First-principles data

orthorhombic CaCuSi2 (No. 63) by SOGGA => computed band gap Eg 0.00 eV
hexagonal MoAl5 (No. 182), Ir-on-Al substitution (IrAl) (site 2 of 3), sublattice concentration 1/40 by r2SCAN => lattice parameter a 4.865 angstrom, lattice constant c 8.835 angstrom, avg. dopant–NN distance (12 neighbors) 2.740 angstrom, change in average atomic volume -0.290 %
orthorhombic V2PdNi (No. 65) by r²SCAN+rVV10 => V/N 12.6 Å³/atom
BeHgS2 (R3m) by HSE12 => computed smallest direct gap 2.217 eV
cubic PdCuZn2 (No. 225), neutral Zn-on-Cu antisite defect (ZnCu), cell size N_atoms = 32 by MS1 => DOS within ~0.4 eV of EF 0.292 states/eV per atom
Pd8Al7Ir (P1), far pair by r2SCAN (remark: doubtful: the average over energy may be far from the value at the Fermi level itself, and can even change the other way) => DOS within ~0.4 eV of EF 0.377 states/eV per atom
orthorhombic Y3GeTe2 (No. 71), (100) face, film 4.2 angstroms in thickness by r2SCAN => specific surface energy 0.93 J m⁻²
monoclinic LiSr2Fe2N3 (No. 15) by TASK => largest local magnetic moment (spin contribution) 3.061 μB
triclinic Pb7SnS6Se2 (No. 2), Bi-on-Pb substitution (BiPb) (next to 5 S and 1 Se), sublattice concentration 1/14 by LDA (remark: doubtful: it includes the strain energy of another functional's geometry) => ΔE_sub 0.79 eV
triclinic Sr2CuAu3Sn4 (No. 1) by r2SCAN => DOS within ~0.4 eV of EF 0.367 states/eV per atom, ΔE_mix vs. C2/m SrCu2Sn2 and C2/m SrAu2Sn2 -0.066 meV atom⁻¹
ZrCu6Ga6 (C2/m), neutral Ga-on-Cu antisite (site 1 of 2), 26-atom cell by r2SCAN => DOS within ~0.4 eV of EF 0.224 states/eV per atom
tetragonal Rh2PtIn (No. 139), neutral In monovacancy (VIn), 32-atom supercell, elemental reference states by PBEsol => E_f 2.95 eV